## Ga2Ir2ScLa (P-3m1)
r2SCAN results
number of electrons in occupied 5d states per Ir atom: 8.1
occupied Ir 5d band centre relative to EF: -2.47 eV
number of electrons in occupied 4s states per Ga atom: 1.2
occupied Ga 4s band centre relative to EF: -6.85 eV
number of electrons in occupied 4p states per Ga atom: 2.2
occupied Ga 4p band centre relative to EF: -3.00 eV

## Zr2FeSrN4 (Cmcm)
r2SCAN results
number of electrons in occupied 3d states per Fe atom: 6.2
occupied Fe 3d band centre relative to EF: -4.02 eV
number of electrons in occupied 4d states per Zr atom: 2.2
occupied Zr 4d band centre relative to EF: -4.17 eV
number of electrons in occupied 2p states per N atom: 4.3
occupied N 2p band centre relative to EF: -4.20 eV

## PdRu4Ti5 (P4/mmm)
r2SCAN results
number of electrons in occupied 3d states per Ti atom: 2.8
occupied Ti 3d band centre relative to EF: -2.78 eV
number of electrons in occupied 4d states per Ru atom: 7.4
occupied Ru 4d band centre relative to EF: -3.19 eV
number of electrons in occupied 4d states per Pd atom: 9.2
occupied Pd 4d band centre relative to EF: -4.25 eV

## La3P2 (R-3m)
r²SCAN+rVV10 results
number of electrons in occupied 5d states per La atom: 2.1
number of electrons in occupied 4f states per La atom: 0.1
occupied La 4f band centre relative to EF: -1.88 eV
number of electrons in occupied 3p states per P atom: 3.8
occupied P 3p band centre relative to EF: -2.42 eV

## ilmenite-type MnSnO3 (R-3)
r²SCAN+U results
number of electrons in occupied 3d states per Mn atom: 5.2
band center ε_3d − E_VBM of occupied Mn states: -2.23 eV
number of electrons in occupied 5s states per Sn atom: 0.6
band center ε_5s − E_VBM of occupied Sn states: -7.35 eV
number of electrons in occupied 5p states per Sn atom: 0.9
band center ε_5p − E_VBM of occupied Sn states: -4.85 eV

## IrTiSc (P-62m)
r2SCAN results
number of electrons in occupied 3d states per Sc atom: 1.8
occupied Sc 3d band centre relative to EF: -2.09 eV
number of electrons in occupied 3d states per Ti atom: 2.9
occupied Ti 3d band centre relative to EF: -1.96 eV
number of electrons in occupied 5d states per Ir atom: 8.0
occupied Ir 5d band centre relative to EF: -3.12 eV

## KTl2Sb (Cmcm)
r²SCAN+rVV10 results
number of electrons in occupied 5s states per Sb atom: 1.6
occupied Sb 5s band centre relative to EF: -8.99 eV
number of electrons in occupied 5p states per Sb atom: 3.6
occupied Sb 5p band centre relative to EF: -2.45 eV

## NdLiP4N8 (Pnma)
r2SCAN results
number of electrons in occupied 5d states per Nd atom: 1.3
band center ε_5d − E_VBM of occupied Nd states: -3.02 eV
number of electrons in occupied 3p states per P atom: 1.4
band center ε_3p − E_VBM of occupied P states: -6.89 eV
number of electrons in occupied 2p states per N atom: 4.4
band center ε_2p − E_VBM of occupied N states: -3.51 eV

## SnIn2La2 (C2/m)
r2SCAN results
number of electrons in occupied 5p states per In atom: 2.1
occupied In 5p band centre relative to EF: -2.07 eV
number of electrons in occupied 5s states per Sn atom: 1.3
occupied Sn 5s band centre relative to EF: -7.69 eV
number of electrons in occupied 5p states per Sn atom: 2.7
occupied Sn 5p band centre relative to EF: -2.57 eV

## ordered HfI1.5Br1.5 (P-62m)
r²SCAN+rVV10 results
number of electrons in occupied 5d states per Hf atom: 2.7
band center ε_5d − E_VBM of occupied Hf states: -4.19 eV
number of electrons in occupied 5p states per I atom: 5.2
band center ε_5p − E_VBM of occupied I states: -4.43 eV
number of electrons in occupied 4p states per Br atom: 5.3
band center ε_4p − E_VBM of occupied Br states: -5.08 eV

## Ho8CoGa3 (P63mc)
r2SCAN results
number of electrons in occupied 4p states per Ga atom: 2.5
occupied Ga 4p band centre relative to EF: -1.88 eV

## La2Cu4Ge3Si (P-4m2)
r2SCAN results
number of electrons in occupied 5d states per La atom: 2.3
occupied La 5d band centre relative to EF: -2.72 eV
number of electrons in occupied 4f states per La atom: 0.2
occupied La 4f band centre relative to EF: -1.88 eV
number of electrons in occupied 3d states per Cu atom: 9.7
occupied Cu 3d band centre relative to EF: -3.47 eV

## CuY2La (P4mm)
r2SCAN results
number of electrons in occupied 3d states per Cu atom: 9.7
occupied Cu 3d band centre relative to EF: -3.07 eV

## Y12Co6Pt (Im-3)
r2SCAN results
number of electrons in occupied 4d states per Y atom: 2.1
occupied Y 4d band centre relative to EF: -1.54 eV
number of electrons in occupied 3d states per Co atom: 7.9
occupied Co 3d band centre relative to EF: -1.78 eV
number of electrons in occupied 5d states per Pt atom: 9.1
occupied Pt 5d band centre relative to EF: -2.80 eV

## BiCu2Pd5 (I4/mmm)
r2SCAN results
number of electrons in occupied 6p states per Bi atom: 3.0
occupied Bi 6p band centre relative to EF: -4.56 eV

## GaZn3Hf4 (Pmm2)
r2SCAN results
number of electrons in occupied 5d states per Hf atom: 3.3
occupied Hf 5d band centre relative to EF: -1.68 eV
number of electrons in occupied 3d states per Zn atom: 9.9
occupied Zn 3d band centre relative to EF: -7.32 eV
number of electrons in occupied 4s states per Ga atom: 1.2
occupied Ga 4s band centre relative to EF: -6.96 eV